Simulation summary

| Formula | Space group | System | observed | Method | Remark | Vacuum work function [eV] |
|---|---|---|---|---|---|---|
| CoSBr | Pmmn, No. 59 | isolated sheet, 2 layers | - | WC | - | 5.59 |
| TiIrO4 | Cmmm | (100) surface, 12.8 Å film | - | DFT-PBE | - | 5.82 |
| MoC | P6₃/mmc, No. 194 | (10-10)-oriented surface, 7.6 Å film | MoC (phase not stated): work function 3.8 eV | DFT-PBE | - | 4.52 |
| rock-salt YBi | - | (001)-oriented surface, 12.5 Å film | - | DFT-PBE | - | 4.00 |
| RuCoAl₄ | R-3m, No. 166 | (11-20)-oriented surface, 8.1 Å film | - | DFT-PBEsol | - | 4.49 |
| Pt₃NiSi₄ | P2₁/m, No. 11 | (010)-oriented surface, 5.3 Å film | - | r2SCAN+rVV10 | - | 4.81 |
| Cu | - | (110)-oriented surface, 9.0 Å film | work function 4.7 eV (fcc, (110) face) | PBE+D3 | - | 4.35 |
| Cu₂MnSn | Ama2, No. 40 | (100)-oriented surface, 6.4 Å film | - | DFT-PBEsol | not the ground state | 4.51 |
| ordered CoSi₀.₂₅Ge₀.₇₅ | Cm, No. 8 | (010)-oriented surface, 9.1 Å film | - | DFT-PBEsol | - | 4.92 |
| Ti3CN2 | Immm | (010) surface, 4.2 Å film | - | DFT (LDA) | - | 3.32 |
| TiW | Cmmm, No. 65 | (100)-oriented surface, 9.4 Å film | - | DFT-PBE | - | 3.56 |
| MnPtSb | F-43m | (110) surface, 8.7 Å film | - | DFT-PBE | - | 4.42 |
| AgCuZn₂ | P4/mmm, No. 123 | (110)-oriented surface, 6.4 Å film | - | DFT-PBE | - | 4.44 |
| W4Mo | Fmmm | (010) surface, 9.0 Å film | - | DFT-PBE | - | 4.80 |
| ordered W₀.₅Mo₀.₅Si₂ | P4/mmm, No. 123 | (110)-oriented surface, 9.0 Å film | - | optB88-vdW | - | 4.45 |
| Te | - | (0001) film, about 12 Å thick, with Se for the outermost Te | - | HSE03 | doubtful: this k-mesh is coarse for a metal | 5.99 |
| B2 IrAl | Pm-3m, No. 221 | (110)-oriented surface, 4.2 Å film | - | DFT-PBE | - | 4.99 |
| PtPdGeSi | P2₁/m, No. 11 | (010)-oriented surface, 7.2 Å film | - | DFT-PBE | - | 4.68 |
| CoCuAl | I4mm, No. 107 | (110)-oriented surface, 8.0 Å film | - | WC | - | 4.65 |
| V3B2 | P4/mbm | (100) surface, 5.7 Å film | - | DFT-r2SCAN | - | 4.07 |
| BiCrS2Br2 | Pmm2 | sheet, 2 layers | - | DFT-r2SCAN | doubtful | 6.58 |
| BaPtZnGa | R3m, No. 160 | (11-20)-oriented surface, 6.6 Å film | - | DFT (LDA) | - | 2.38 |
| BC15 | - | sheet, far pair | - | DFT-PBEsol | - | 5.22 |
| GeSe | - | Al_Ge in a sheet, 5.56% Al | - | DFT-PBEsol | - | 3.69 |